Calculated properties

trigonal SrInAs (P3m1, no. 156) was studied in RPA@r²SCAN, where its formation energy per atom equals -0.78 eV/atom.

Within r2SCAN meta-GGA, rhombohedral MoAl5 (R-3c, no. 167) is found to have a formation energy per atom of -0.26 eV/atom.

Within GGA-PBEsol, orthorhombic OsPd5 (Cmmm, no. 65) is found to have a formation energy per atom of 0.15 eV/atom.

cubic AgTl2AlF6 (Fm-3m, no. 225) was studied in WC, where its formation energy per atom equals -2.28 eV/atom.

Within GGA-PBEsol, trigonal Zr6C2N (P-31m, no. 162) is found to have a formation energy per atom of -0.88 eV/atom.

orthorhombic CaAg2GeS4 (I222, no. 23) was studied in r²SCAN+D3(BJ), where its formation energy per atom equals -0.88 eV/atom.

Within mBEEF, Ti3Pt3Ge2C (I-4m2) is found to have a formation energy per atom of -0.52 eV/atom.

Within vdW-DF2, orthorhombic La2PtCuZn4 (Amm2, no. 38) is found to have a formation energy per atom of -0.58 eV/atom.

Within HSE06 hybrid DFT, TiAgSn (F-43m) (remark: not the ground state) is found to have a formation energy per atom of 0.13 eV/atom.

Within GGA-PBEsol, rhombohedral C2GeSi7 (R3m, no. 160) is found to have a formation energy per atom of 0.30 eV/atom.

Within DFT-LDA, tetragonal RuAl2 (I4/mmm, no. 139) (remark: doubtful: it includes the strain energy of another functional's geometry) is found to have a formation energy per atom of -0.68 eV/atom.

Within GGA-PBEsol, Cu2ZnGeSe2STe (P1) is found to have a formation energy per atom of -0.30 eV/atom.

Within SevenNet-0 (machine-learned potential), ScPdGa (Cmcm) is found to have a formation energy per atom of -0.83 eV/atom.

Within PET-MAD-S 1.6 (machine-learned potential), tetragonal AgY2ScC (P4/mmm, no. 123) is found to have a formation energy per atom of -0.40 eV/atom.

Within GGA-PBEsol, monoclinic CdCu2SnTe3Se (Cm, no. 8) is found to have a formation energy per atom of -0.20 eV/atom.

Within PET-MAD-S 1.6 (machine-learned potential), monoclinic CsAuF5 (C2/m, no. 12) is found to have a formation energy per atom of -1.82 eV/atom.

AlNbO4 (Cmmm) was studied in MACE-MPA-0 (machine-learned potential), where its formation energy per atom equals -2.86 eV/atom.

Within GGA-PBEsol, orthorhombic GaAl2BP4 (Pmm2, no. 25) is found to have a formation energy per atom of -0.36 eV/atom.

Within r²SCAN+D3(BJ), trigonal HfSSe (P-3m1, no. 164) is found to have a formation energy per atom of -1.72 eV/atom.

Within HSE06 hybrid DFT, trigonal GaBNSb (P3m1, no. 156) (remark: doubtful: it includes the strain energy of another functional's geometry) is found to have a formation energy per atom of 0.10 eV/atom.

hexagonal Sc2SeS (P63/mmc, no. 194) was studied in r2SCAN meta-GGA, where its formation energy per atom equals -2.05 eV/atom.

Within HSE06 hybrid DFT, monoclinic InAl3P2Sb2 (C2, no. 5) (remark: doubtful: it includes the strain energy of another functional's geometry) is found to have a formation energy per atom of -0.41 eV/atom.

Within PET-MAD-S 1.6 (machine-learned potential), orthorhombic Zn3Se2Te (Imm2, no. 44) is found to have a formation energy per atom of -0.77 eV/atom.

Within DFT-LDA, orthorhombic aluminum monoselenide (Pnnm, no. 58) (remark: doubtful: it includes the strain energy of another functional's geometry) is found to have a formation energy per atom of -0.60 eV/atom.